First-principles data

formula & space group & system & functional & remark & result \\
\hline
alpha-quartz silicon dioxide & No. 154 & phosphorus incorporated on the oxygen sublattice (PO), charge 0, spin 1/2, about C1 symmetry, nucleus: O with 2 Si at 1.62 Å, 2.99 Å from the atom with the most spin & HSE06 & - & isotropic ¹⁷O hyperfine coupling a -3.70 MHz; axial ¹⁷O hyperfine coupling b (A∥ = a + 2b) -3.40 MHz; quadrupole coupling eQVzz/h of ¹⁷O -5.11 MHz; field-gradient asymmetry η 0.24; net spin on the atom (in its Voronoi cell) 0.021 electrons; net s spin on the atom (in its PAW sphere) 0.001 electrons \\
monoclinic HfO2 & P21/c & interstitial Mo, charge -3, spin 1/2, about C1 symmetry, nucleus: O with 3 Hf at 2.05 to 2.10 Å, 2.97 Å from the atom with the most spin & DD-PBE0 on HSE06 geometries & this charge is never the stable one & isotropic ¹⁷O hyperfine coupling a -32.9 MHz; axial ¹⁷O hyperfine coupling b (A∥ = a + 2b) -6.88 MHz; quadrupole coupling eQVzz/h of ¹⁷O 0.93 MHz; net spin on the atom (in its Voronoi cell) 0.078 electrons \\
sapphire (aluminum oxide) & - & chromium incorporated on the aluminum sublattice (CrAl), charge 0, spin 3/2, about C3 symmetry, nucleus: O with 3 Al at 1.84 to 1.96 Å and 1 Cr at 1.94 Å, 1.94 Å from the atom with the most spin, mean of 3 alike & PBEsol on HSE06 geometries & - & isotropic ¹⁷O hyperfine coupling a 2.23 MHz; axial ¹⁷O hyperfine coupling b (A∥ = a + 2b) 1.75 MHz; quadrupole coupling eQVzz/h of ¹⁷O 2.32 MHz; net spin on the atom (in its Voronoi cell) 0.045 electrons \\